FrNiO2 [#12] by r2SCAN+U => heat of formation -1.19 eV/atom
La3PtIn3Ge2 [P-62m] by r²SCAN => heat of formation -0.90 eV/atom
BaNbV2O8 [#12] by r2SCAN+U => heat of formation -2.79 eV/atom
MgHfO3 [Pnma] by r²SCAN => heat of formation -3.36 eV/atom
C23H27N3O3S [#1] by r2SCAN+rVV10 => heat of formation -0.16 eV/atom
K4CaNp3O12 [#229] by r2SCAN+U => heat of formation -2.86 eV/atom
Ni5Ir [P4/mmm] by r²SCAN => heat of formation 0.05 eV/atom
BeGeAsP [#24] by r²SCAN => heat of formation -0.28 eV/atom
K4PaNp3O12 [#148] by r2SCAN+U => heat of formation -3.07 eV/atom
RhPd2Ga3 [#123] by r²SCAN => heat of formation -0.60 eV/atom
Mg3PN [#221] by r²SCAN => heat of formation -0.88 eV/atom
ZrCoAl4 [#51] by r²SCAN => heat of formation -0.42 eV/atom
BiSc2IrO8 [Cmmm] by r²SCAN => heat of formation -2.13 eV/atom
Ca3AgGe3 [#63] by r²SCAN => heat of formation -0.62 eV/atom
CaMgCo2F8 [#65] by r2SCAN+U => heat of formation -3.17 eV/atom
Na3GdBr3Cl3 [#146] by r2SCAN+rVV10 => heat of formation -2.13 eV/atom
LiFe3O4 [#2] by r2SCAN+U => heat of formation -1.67 eV/atom
ZrSnPo [#129] by r2SCAN+rVV10 => heat of formation -0.64 eV/atom
Ba7Bi3N2 [Cmmm] by r2SCAN+rVV10 => heat of formation -1.00 eV/atom
K2SrTiO4 [#31] by r²SCAN => heat of formation -2.68 eV/atom
Ga2BiAs [I-42d] by r2SCAN+rVV10 => heat of formation -0.19 eV/atom
Sc3RuZn8 [#156] by r²SCAN => heat of formation -0.36 eV/atom
K3Sc2US6 [#12] by r²SCAN => heat of formation -1.95 eV/atom
Ca7VN6 [Pbcn] by r²SCAN => heat of formation -1.12 eV/atom
Cs2Co(SO4)2·6H2O [P21/c] by r2SCAN+U => heat of formation -1.44 eV/atom
Ti2TaZnC [#123] by r²SCAN => heat of formation -0.43 eV/atom
Ta7Mo [#65] by r²SCAN => heat of formation -0.05 eV/atom
BiZr4Te3 [Pmmn] by r2SCAN+rVV10 => heat of formation -0.90 eV/atom
Zr2NS [#194] by r²SCAN => heat of formation -1.82 eV/atom
RbTlAsS3 [C2/m] by r2SCAN+rVV10 => heat of formation -0.60 eV/atom
Co2Ir3Pt2 [#65] by r²SCAN => heat of formation 0.00 eV/atom
Mg5Ga2As6 [#55] by r²SCAN => heat of formation -0.54 eV/atom